First-principles data

Formula & Symmetry & System & Functional & Remark & Electrical resistivity as a 5 nm thin film at 295 K [μΩ cm] & Electrical resistivity as a 10 nm thin film at 295 K [μΩ cm] & Electrical resistivity as a 20 nm thin film at 295 K [μΩ cm] \\
\hline
cubic lithium copper germanide LiCu$_{2}$Ge & Fm-3m & (111) top surface, current along [10-1], single crystal with fully diffuse surfaces & r²SCAN + a Boltzmann size-effect model & not checked against measurements; its bulk resistivity comes from a calculation that missed its lab check & 16.5 & 11.8 & 9.33 \\